Computed values

Q: What does r2SCAN+D3(BJ)-ATM give for the B_Si defect in rutile-type SiO2 (1 of 8 replaced)?
A: The ΔE_sub is 5.54 eV.

Q: What does PBE+D3(BJ) give for the Ta_W defect in WVS4 in P-6m2, no. 187 (1 of 4 replaced)?
A: The ΔE_sub is -0.51 eV.